Calculated properties

Compound; Space group; Method; Result
Ca2AuSi; P2_1/m, no. 11; r²SCAN; "average Ca Bader charge 1.38 e; average Au Bader charge -1.62 e; average Si Bader charge -1.15 e"
C6H8F5NS; P-1; r2SCAN+rVV10; "electron effective mass along c 2.5 m₀; electron effective mass at 10° from the normal to the bc plane 10 m₀"
Lu4Os7Ge6; Im-3m; r²SCAN; density of states at the Fermi level 0.83 per eV per atom
BaSrIn; C2/m; r²SCAN; spin polarisation at the Fermi level -81 %